With DFT-HSE06, we obtain for F on O's site in tetragonal PbTiO3 (P4mm) (on the 1b site with 1 Ti neighbours at a mean 1.76 Å) (remark: a further charge may be stable; this method missed its lab check) a most positive thermodynamically stable charge state of 1 e and a minimum stable charge q_min of 0.00 e.
With DFT-HSE06, we obtain for a sulfur atom occupying a carbon lattice site in zincblende SiC (remark: a further charge may be stable) a most positive thermodynamically stable charge state of 2 e and a minimum stable charge q_min of 0.00 e.
With DD-RSH-CAM, we obtain for a titanium atom occupying a zirconium lattice site in ordered Hf0.5Zr0.5O2 (P21, #4) (atomically ordered alloy) (remark: the carriers may be the host's own; a charge may not be stable; this method missed its lab check) a most positive thermodynamically stable charge state of 2 e.
With DD-RSH-CAM, we obtain for the fluorine interstitial in polar orthorhombic HfO2 (Pca21, #29) (remark: a lower state may be missing; this method missed its lab check) a most positive thermodynamically stable charge state of 1 e and a minimum stable charge q_min of -1 e.